First-principles data

1. Ta₂WAu (Ama2, No. 40): r2SCAN+SOC (remark: doubtful: it includes the strain energy of another functional's geometry) mixing energy relative to W₃Au and Ta₃Au in the Pm3̄n structure -10.89 meV atom⁻¹
2. BaIrPtS₆ (P312, No. 149): SevenNet-0 (machine-learned potential) average volume per atom 24.8 Å3/atom
3. WRh (Pmma), (100) surface, 11.0 Å film: DFT (PBEsol) calculated band gap 0.00 eV [lab value: bulk WRh (phase not stated): band gap = 0 eV (a metal, no gap)]
4. Au₂Sn (I4/mmm, No. 139), (110) face, 13.1 Å film: DFT-LDA workfunction 4.71 eV
5. TiSi₄C₅ (Imm2, No. 44), neutral silicon-on-titanium antisite (SiTi), 50-atom cell, from the pure elements: SevenNet-l3i5+D3(BJ) (machine-learned potential) formation energy E_f -0.39 eV
6. BaPtTe (Cmcm, No. 63): r2SCAN+rVV10 average volume per atom 28.6 Å3/atom
7. WAl12 (Im-3), Zn substituting for Al, 1 in 24: AM05 (remark: doubtful: it includes the strain energy of another functional's geometry) ΔE_sub 0.36 eV
8. In₂GaPSb₂ (P3m1, No. 156), (112̄0) face, 4.4 Å film: DFT (PBEsol) calculated minimum direct band gap 1.469 eV
9. Ti3Al2 (R-3m), Nb substituting for Ti (next to 7 Al and 7 Ti), 1 in 21: r2SCAN meta-GGA DOS within ~0.4 eV of EF 0.643 states/eV per atom, near-EF spin polarization -11.68 %, total spin magnetic moment of the cell 9.519 μ_B, maximum local spin moment 0.849 μ_B
10. Pd2NiAu (R-3m), (11-20) surface, 8.3 Å film: r2SCAN+rVV10 workfunction 4.78 eV
11. Mn₆Co₅Ge (Cmmm, No. 65), (010) face, 18.1 Å film: DFT (PBEsol) DOS within ~0.2 eV of EF 0.804 states/eV per atom, near-EF spin polarization 38.37 %, maximum local spin moment 3.246 μ_B
12. Ca₂CoPt₃Si₄ (P4̄m2, No. 115), neutral cobalt-on-platinum antisite (CoPt) (5-fold site), 30-atom cell: r2SCAN meta-GGA (remark: doubtful) total spin magnetic moment of the cell 2.396 μ_B
13. Mg₅Zn₂In (Fmmm, No. 69), neutral zinc-on-indium antisite (ZnIn), 32-atom cell, from the pure elements: MACE-MPA-0 (machine-learned potential) formation energy E_f 0.09 eV
14. La₆Co₂Pd (P3̄1m, No. 162): HSE06 hybrid DFT (remark: doubtful: it includes the strain energy of another functional's geometry) heat of formation -0.11 eV atom⁻¹
15. rutile iridium oxide, (100) face, 4.5 Å film: DFT (PBEsol) surface energy γ 2.11 J m⁻²
16. Fe₃Co₃Pt₂Ni₂ (P4mm, No. 99), (110) face, 7.9 Å film: DFT (PBEsol) DOS within ~0.2 eV of EF 0.994 states/eV per atom, near-EF spin polarization -52.53 %, maximum local spin moment 2.963 μ_B